Simulation summary

| crystal | system | method | remark | energy to form the vacancy, with the removed W atom placed in bulk W [eV] |
|---|---|---|---|---|
| a vacancy of W in amorphous WSi2 | mean over sites | PBEsol on r²SCAN geometries | not checked against measurements; a learned potential made the glass; sites were chosen for an easy hop of the host's atom | 1.48 |